| crystal | method | r2SCAN electron SBH in contact with SrTiO3(001) using band edges from HSE06 [eV] | hole Schottky barrier at the interface with SrTiO3(001) from r2SCAN using HSE06 band edges [eV] |
|---|---|---|---|
| NaCl-type indium(II) telluride | r2SCAN with HSE06's edges | 1.41 | 1.93 |